Simulation summary

an isolated pair of neutral As and Ru atoms, lowest electronic state found, relative to the separate atoms / scalar-relativistic r²SCAN (remark: not checked against measurements) / interatomic potential at 0.7 Å 667.2 eV / interatomic potential at 0.8 Å 408.4 eV / interatomic potential at 0.9 Å 256.8 eV / interatomic potential at 1 Å 162.6 eV / interatomic potential at 1.1 Å 101.9 eV / interatomic potential at 1.2 Å 62.60 eV